DFT results

An O atom (neighbours Ga at 1.80 Å (which has 4 O), Zn at 1.91 Å (4 O), In at 2.10 Å (5 O)) in low-density a-InGaZnO4 model with ρ = 4.75 g·cm⁻³ (defect-free, melt-quenched sample 2, broadened by 1 eV, energy scale aligned to the experimental peak of ZnO) was studied in r2SCAN with a full core hole (remark: not checked against measurements; a learned potential made the glass), where its peak cross-section of the O K-edge absorption (1st of 3 peaks) equals 0.96 Mb, its peak cross-section of the O K-edge absorption (2nd of 3 peaks) equals 0.94 Mb and its peak cross-section of the O K-edge absorption (3rd of 3 peaks) equals 0.46 Mb.

Tricarbonyl(1,3-cyclohexadiene)ruthenium adsorbed on a full inhibitor layer of bis(dimethylamino)dimethylsilane (bound by SiMe2(NMe2)2 + H* → SiC4H12N* + C2H7N; 2.1 per nm²), less one molecule per cell, on amorphous SiO2 with 4.1 OH/nm² (1.45 nm² supercell, gas pressure 10 Pa) was studied in transition-state theory on HSE06-D3(BJ)//r2SCAN+rVV10 (remark: not checked against measurements; one patch of a glass that a learned potential made; the reference layer relaxed to a lower form; the slab has a lower form; with estimated vibrations), where its log10 of the equilibrium fractional coverage by the intact molecule, ignoring reactions (250 °C) equals -7.7.

Within r2SCAN+rVV10, HNEt2 adsorbed on Si(100)-(2×1), with one Cl on each dimer atom (undissociated, 0.85 molecules/nm²) is found to have a deformation energy of the surface of 0.01 eV, a deformation energy of the adsorbate of 0.00 eV, an interaction energy of the deformed adsorbate and surface of -0.37 eV and a nonlocal dispersion term of the adsorption energy of -0.24 eV.

Within PBEsol ΔSCF on r2SCAN+rVV10 geometries, an O atom (bonded to C and Al, and to Ru of the surface) of intact adsorbed AlMe2(OiPr) on bare Ru(0001) (coverage 0.99 per nm²) (remark: not checked against measurements; at best metastable, as a reacted form is lower) is found to have a core-level O 1s binding-energy shift (relative to O bonded to C and Al in gaseous AlMe2(OiPr), after adding the adsorbate-free surface's work function) of -0.24 eV.

A Ta_{Al} center in CuAu-ordered GaAlAs2 (ordered alloy) was studied in DD-RSH-CAM, where its highest stable charge equals 2 e and its lowest stable charge equals 0.00 e.

Within ωB97M-V//r2SCAN+rVV10, GaMe3 adsorbed on fluorinated monoclinic ZrO2(-111), with 18.0 F per nm² (undissociated, 0.75 molecules/nm²) (remark: not checked against measurements; the surface is metastable, as it has a lower form; a bond of the surface opens) is found to have an adsorption energy (negative if bound) of -0.71 eV.

Within B2GP-PLYP-D3(BJ)//ωB97X-D3(BJ), the gas-phase dissociative ionization e⁻ + SiCl2(NHMe2) → SiCl2⁺ + HNMe2 + 2 e⁻ (remark: not checked against measurements) is found to have a thermochemical threshold energy at 0 K of 10.72 eV.

A Zn atom (bonded to 4 O; 3.07 Å from the defect) at interstitial H (charge +1; as a hydroxyl; nearest metals Zn at 2.4 Å, Zn at 2.5 Å, Zn at 2.7 Å, Ga at 2.9 Å and In at 2.9 Å) in a-InGaZnO (In:Ga:Zn = 1:3:6) was studied in r²SCAN (remark: not checked against measurements; a learned potential made the glass; without the cell's charged background, about 0.2 eV higher per unit of positive charge; with the core hole its sign may differ), where its initial-state Zn 1s binding-energy shift (relative to its element's mean in the defect-free film) equals 0.10 eV and its initial-state Zn 1s binding-energy shift (relative to the same atom without the defect) equals 0.04 eV.

The band of the bend of OH bonded to two Sn (the higher in wavenumber of 2 such; 6 modes per cell) on hydroxylated rutile SnO2(110), with 4.7 terminal OH and 4.7 bridging OH per nm² (lateral cell size 1.3 nm²) was studied in rev-vdW-DF2 (remark: such values missed their lab check in r2SCAN+rVV10), where its harmonic wavenumber (intensity-weighted mean) equals 1186 cm-1.

Within HSE06 on r2SCAN+rVV10 geometries, a free-standing (100) film of 6 cation layers cut from antipolar orthorhombic (Pbca) HfO2 (indexed on a 10.0 × 5.2 × 5.0 Å cell, at -1.5% biaxial strain, bare) (remark: not checked against measurements; the k-mesh can miss a band edge) is found to have an ionisation energy (face with the higher vacuum level) of 8.30 eV, an ionisation energy (face with the lower vacuum level) of 7.95 eV, an electron affinity (face with the higher vacuum level) of 3.07 eV, an electron affinity (face with the lower vacuum level) of 2.72 eV and a calculated band gap (counting any surface states) of 5.23 eV.

Ni3S2 (R32) (r²SCAN geometry) was studied in r²SCAN, where its product ρλ of resistivity and mean free path (constant mean free path, along a) equals 18.5 ×10⁻¹⁶ Ω m², its product ρλ of resistivity and mean free path (constant mean free path, along c) equals 17.7 ×10⁻¹⁶ Ω m² and its product ρλ of resistivity and mean free path (constant mean free path, from the conductivity's mean over directions) equals 18.2 ×10⁻¹⁶ Ω m².